Simulation summary

monoclinic ZrO2 (P21/c), oxygen–zirconium divacancy, charge -3, spin 1/2, on the O site with 3 Zr at a mean 2.09 Å, about C1 symmetry, nucleus: Zr with 6 O at 2.04 to 2.26 Å, with the most spin
functional: HSE06
remark: hardly checked against measurements for such a metal; much of the isotropic part may be the PAW potential's error; the isotropic part is numerically unsure by about 3 MHz; the orbital term is left out, and may be large; the isotropic part lacks core polarization
A(⁹¹Zr) principal value (smallest in magnitude): -74.1 MHz
intermediate-magnitude principal value of the ⁹¹Zr hyperfine tensor: -93.0 MHz
⁹¹Zr principal hyperfine coupling constant of largest magnitude: -130 MHz